Crystal & Symmetry & Case & Theory & Remark & Result \\
\hline
strontium scandium telluride SrSc2Te4 & P21/m & Y-for-Sr substitution (YSr), 1 out of 4 & rev-vdW-DF2 & doubtful: it includes the strain energy of another functional's geometry & substitution energy E_sub 0.44 eV \\
cobalt aluminum silicide Co2AlSi2 & P-3m1 & Li-for-Co substitution (LiCo), 1 out of 12 & r²SCAN & - & lattice parameter along the a axis 3.918 Å; cell length c 4.582 Å; average bond length at the dopant site (11 nearest neighbors) 2.508 Å; per-atom volume change ΔV/V0 1.204 % \\
WSn3S4Se4 & R3m & neutral vacant S site (VS) (next to 3 Sn), 48 atoms/cell & HSE & - & mean density of states in a window of roughly ±0.4 eV centred on EF 0.181 states/eV per atom \\
intermetallic La3Rh2 & R-3 & neutral vacant Rh site (VRh), 30-atom host supercell, Rh-rich regime & HSE & doubtful: it includes the strain energy of another functional's geometry & defect formation enthalpy ΔHf 1.89 eV \\
K2Mg2Si2O7 & P-31m & (10-10) face, film thickness 4.4 Å & LDA & - & electron affinity 0.98 eV \\
HfPt2Se3Te3 & Cm & Cl-for-Te substitution (ClTe) (site 3 of 3), 1 out of 12 & rVV10 & doubtful: it relaxed to a cell whose proportions differ from the given one's by over 8% & mean density of states in a window of roughly ±0.4 eV centred on EF 0.272 states/eV per atom \\
chalcopyrite MgSiAs2 & - & Rh-for-Mg substitution (RhMg), 1 out of 16 & SCAN+rVV10 & doubtful: it includes the strain energy of another functional's geometry & substitution energy E_sub 2.19 eV \\
Fe5Rh & P-3m1 & neutral Rh vacancy, 36-atom cell & GGA-PBEsol & - & mean density of states in a window of roughly ±0.4 eV centred on EF 0.912 states/eV per atom; spin polarization around the Fermi energy 4.53 %; largest single-site spin moment (m_max) 2.656 Bohr magnetons \\
intermetallic ZnSn2Bi & R3m & (11-20) face, film thickness 8.7 Å & sX-LDA & - & theoretical E_gap 0.00 eV \\
HfSn2GeO8 & P-4m2 & neutral vacant O site (VO) (next to 1 Ge and 2 Sn), 24-atom cell, chemical potentials of the pure elements & r2SCAN-L & - & defect formation enthalpy ΔHf 4.10 eV \\
intermetallic Fe8Pt & I4/mmm & - & GGA-PBEsol & - & formation energy per atom -0.01 eV/atom \\
Sr2Ir & Fm-3m & (110) surface, 12.6 Å film & r²SCAN & - & WF 2.83 eV \\
Ca2CuFeO3S & P4/nmm & (100) face, film thickness 5.6 Å & GGA-PBEsol & - & γ_surf 0.90 J/m2 \\
chalcopyrite AgGaSe2 & I-42d & Ir-for-Ag substitution (IrAg), 1 out of 8 & mTASK & doubtful: the moment doesn't fit the electron count, so bands are partly filled on this k-mesh & total spin magnetic moment of the cell 1.334 Bohr magnetons; largest single-site spin moment (m_max) 0.924 Bohr magnetons \\
LaZn2GaAl & Imm2 & - & r2SCAN+SOC & - & mean atomic volume 19.6 Å^3/atom \\
B-V2O5 & C2/c & Pt-for-vanadium substitution (Pt_V), 1 out of 8 & r2SCAN+rVV10 & - & total spin magnetic moment of the cell 1 Bohr magnetons; largest single-site spin moment (m_max) 0.367 Bohr magnetons \\